{"compound": "Al2SeS", "space_group": "P-6m2", "system": "N substituting for S, 1 in 8", "method": "PBE+D3(BJ)", "remark": "doubtful: the moment doesn't fit the electron count, so bands are partly filled on this k-mesh", "total magnetization of the cell [μ_B]": 0.557, "maximum spin magnetic moment on a single atom [μ_B]": 0.076}
{"compound": "Ga2AsP", "space_group": "P-4m2", "system": "neutral gallium monovacancy (V(Ga)) (next to 4 P), 32-site supercell", "method": "LDA", "remark": "doubtful", "total magnetization of the cell [μ_B]": 0.000, "maximum spin magnetic moment on a single atom [μ_B]": 0.000}
{"compound": "Mg2AlNbO6", "space_group": "R3", "system": "gold at the magnesium position (Au(Mg)) (site 1 of 2), doped with 25% gold", "method": "MS2", "total magnetization of the cell [μ_B]": 1, "maximum spin magnetic moment on a single atom [μ_B]": 0.482}
{"compound": "MgZnSe2", "space_group": "P3m1", "system": "arsenic at the selenium position (As(Se)) (next to 1 Mg and 3 Zn), on 1 of 18 sublattice sites", "method": "WC", "remark": "doubtful", "total magnetization of the cell [μ_B]": 0.307, "maximum spin magnetic moment on a single atom [μ_B]": 0.049}
{"compound": "In4Te2SeS", "space_group": "P3m1", "system": "phosphorus at the selenium position (P(Se)), on 1 of 4 sublattice sites", "method": "PBE+D3(BJ)", "remark": "doubtful: the moment doesn't fit the electron count, so bands are partly filled on this k-mesh", "total magnetization of the cell [μ_B]": 0.555, "maximum spin magnetic moment on a single atom [μ_B]": 0.040}
{"compound": "MgMnTe2", "space_group": "P3m1", "system": "neutral magnesium monovacancy (V(Mg)) (site 1 of 3), 36-site supercell", "method": "PBEsol", "total magnetization of the cell [μ_B]": 43, "maximum spin magnetic moment on a single atom [μ_B]": 4.242}
{"compound": "Ga3B2As5", "space_group": "Cm", "system": "neutral boron self-interstitial (B(i)), 30-site supercell", "method": "r2SCAN+D3(BJ)", "remark": "doubtful: the moment doesn't fit the electron count, so bands are partly filled on this k-mesh", "total magnetization of the cell [μ_B]": 0.845, "maximum spin magnetic moment on a single atom [μ_B]": 0.158}
{"compound": "thenardite (anhydrous sodium sulfate)", "system": "cadmium at the sodium position (Cd(Na)), on 1 of 8 sublattice sites", "method": "PBEsol", "total magnetization of the cell [μ_B]": 0.999, "maximum spin magnetic moment on a single atom [μ_B]": 0.363}
{"compound": "In2Al3As5", "space_group": "Cm", "system": "neutral arsenic monovacancy (V(As)) (site 1 of 5), 30-site supercell", "method": "r2SCAN", "remark": "doubtful", "total magnetization of the cell [μ_B]": 0.334, "maximum spin magnetic moment on a single atom [μ_B]": 0.034}
{"compound": "paraelectric antimony sulphoiodide", "system": "tellurium at the iodine position (Te(I)), on 1 of 8 sublattice sites", "method": "rev-vdW-DF2", "total magnetization of the cell [μ_B]": 0.998, "maximum spin magnetic moment on a single atom [μ_B]": 0.335}
{"compound": "AuCrO2", "space_group": "R-3m", "system": "neutral oxygen monovacancy (V(O)), 28-site supercell", "method": "PBE", "total magnetization of the cell [μ_B]": 21, "maximum spin magnetic moment on a single atom [μ_B]": 2.852}
{"compound": "Sn3S5Se", "space_group": "P3m1", "system": "As substituting for S (site 5 of 5), 1 in 20", "method": "PBE+D3(BJ)", "total magnetization of the cell [μ_B]": 1, "maximum spin magnetic moment on a single atom [μ_B]": 0.225}
{"compound": "InAlAsSb", "space_group": "R3m", "system": "neutral aluminum antisite on the antimony site (Al(Sb)), 28-site supercell", "method": "r2SCAN", "remark": "doubtful: the moment doesn't fit the electron count, so bands are partly filled on this k-mesh", "total magnetization of the cell [μ_B]": 1.32, "maximum spin magnetic moment on a single atom [μ_B]": 0.098}
{"compound": "La2ScAlO6", "space_group": "R-3", "system": "Cd substituting for Al, 1 in 4", "method": "PBE", "total magnetization of the cell [μ_B]": 1, "maximum spin magnetic moment on a single atom [μ_B]": 0.126}
{"compound": "InGaAs2", "space_group": "P3m1", "system": "tin at the arsenic position (Sn(As)) (next to 1 Ga and 3 In), on 1 of 18 sublattice sites", "method": "PBEsol", "remark": "doubtful", "total magnetization of the cell [μ_B]": 0.169, "maximum spin magnetic moment on a single atom [μ_B]": 0.019}
{"compound": "CdGa2GeN4", "space_group": "I-4", "system": "silver at the cadmium position (Ag(Cd)), (001)-oriented, in-plane biaxial strain of +1.5%, 1 of 4 sites doped", "method": "AM05", "remark": "doubtful", "total magnetization of the cell [μ_B]": 0.333, "maximum spin magnetic moment on a single atom [μ_B]": 0.085}
{"compound": "Mg2AlN2I", "space_group": "I-4m2", "system": "Li substituting for Mg (4-fold site), 1 in 10", "method": "r2SCAN", "total magnetization of the cell [μ_B]": 0.936, "maximum spin magnetic moment on a single atom [μ_B]": 0.125}
{"compound": "tungstic oxide (WO3)", "space_group": "P4/mmm", "system": "neutral tungsten self-interstitial (W(i)), (001)-oriented, in-plane biaxial strain of -1%, supercell size 32 atoms", "method": "r2SCAN", "remark": "doubtful: the moment doesn't fit the electron count, so bands are partly filled on this k-mesh", "total magnetization of the cell [μ_B]": 3.168, "maximum spin magnetic moment on a single atom [μ_B]": 2.433}
{"compound": "Mg3Zn3Se5O", "space_group": "R3", "system": "neutral zinc monovacancy (V(Zn)) (site 2 of 3), 24-site supercell", "method": "RPBE", "remark": "doubtful: the moment doesn't fit the electron count, so bands are partly filled on this k-mesh", "total magnetization of the cell [μ_B]": 0.506, "maximum spin magnetic moment on a single atom [μ_B]": 0.081}
{"compound": "quartz-type beryllium difluoride", "space_group": "P3121", "system": "gallium at the beryllium position (Ga(Be)), on 1 of 9 sublattice sites", "method": "r2SCAN", "total magnetization of the cell [μ_B]": 1, "maximum spin magnetic moment on a single atom [μ_B]": 0.147}
{"compound": "YScInN3", "space_group": "Imm2", "system": "germanium at the indium position (Ge(In)), on 1 of 5 sublattice sites", "method": "r2SCAN+rVV10", "total magnetization of the cell [μ_B]": 1, "maximum spin magnetic moment on a single atom [μ_B]": 0.262}
{"compound": "InAlN2", "space_group": "Cm", "system": "neutral indium monovacancy (V(In)), biaxial ε∥ = +1%, (10-10) plane in the ordered lattice's basis, cell size 32 atoms", "method": "PBE+rVV10L", "total magnetization of the cell [μ_B]": 3, "maximum spin magnetic moment on a single atom [μ_B]": 0.436}
{"compound": "W3MoO12", "space_group": "P4mm", "system": "vanadium at the tungsten position (site 3 of 3), on 1 of 6 sublattice sites", "method": "PBEsol", "remark": "doubtful: the moment doesn't fit the electron count, so bands are partly filled on this k-mesh", "total magnetization of the cell [μ_B]": 0.555, "maximum spin magnetic moment on a single atom [μ_B]": 0.059}
{"compound": "Mg2TiSiO6", "space_group": "R3", "system": "bismuth at the silicon position (Bi(Si)), on 1 of 4 sublattice sites", "method": "vdW-DF-C09", "total magnetization of the cell [μ_B]": 0.996, "maximum spin magnetic moment on a single atom [μ_B]": 0.166}